Computed values

Task: estimate the r²SCAN+rVV10 result for C₂H₄ on hydroxylated α-quartz SiO₂(0001) with 9.7 geminal (Q2) silanols per nm² (not dissociated, surface concentration 0.70E14 cm-2).
Answer: min. nonbonded d(H···O), H in adsorbate, O in surface 2.78 Å, maximum adsorption-induced C–C bond length change 0.001 Å and largest adsorption-induced change in C-H bond length -0.001 Å